Simulation summary

The etch step (*Si)3Si• + SF6(g) → (*Si)3SiF + SF5(g) (the dangling bond taking F from SF6) on H-terminated Si(111) (one H per surface Si atom) (cell area 1.15 nm²) was studied in rev-vdW-DF2//r²SCAN+rVV10 (remark: r2SCAN+rVV10 missed its lab check on barriers; semilocal DFT tends to lower or remove radicals' barriers), where its E_a (from the adsorbed state) equals 0.01 eV, its barrier height relative to the separated reactants equals -0.17 eV, its backward activation energy E_a,b (adsorbed products as reference) equals 1.77 eV and its overall activation energy (maximum energy rise from any state to any later state, desorption included) equals 0.28 eV.